With DFT-r2SCAN, we obtain for PaTi30C31 (R-3, No. 148) a modulus of rigidity (G) of 182 GPa and a Young's modulus of 442 GPa.

With DFT-r2SCAN, we obtain for Ta2NbBi (P4/nmm) a modulus of rigidity (G) of 22 GPa and a Young's modulus of 59 GPa.

With r²SCAN+rVV10, we obtain for K5LiIn2NHS5 (P-1, No. 2) a modulus of rigidity (G) of 10 GPa and a Young's modulus of 26 GPa.

Calculations on GdSeI (Pmmn, No. 59) with r²SCAN+rVV10 yield a modulus of rigidity (G) of 14 GPa and a Young's modulus of 34 GPa.